Formula; System; Theory; Remark; Interatomic distance from the attacked Ti center to the leaving-group O [Å]; Distance of the molecule's nitrogen atom from the attacked titanium atom [Å]; Distance between the attacking molecule's nitrogen and the transferring hydrogen [Å]; O···H distance (leaving atom to transferred atom) [Å]
non-crystalline TiSi2O6; reaction Ti-O + NH3 → Ti-NH2 + H-O of one molecule with one Ti-O bond, at one 1.82 Å bond picked for a low transition state, with the attacked Ti bonded to 4 O, and the leaving O to 2 Ti at an angle of 131° to the bond, in the product; r2SCAN+rVV10; "a learned potential made the glass; other bonds change too"; 3.67; 1.97; 3.55; 0.97